Computed values

[ωB97X-D3(BJ)] gas-phase abstraction pathway from Ga(C2H5)3 + F to Ga(CH3CH)(C2H5)2 + HF: Hirshfeld charge on the Ga in the first product = 0.46 e, F-H distance (new bond in the second product) = 0.93 Å, F-H Mayer bond order (new bond in the second product) = 0.97, Hirshfeld charge on the F in the second product = -0.22 e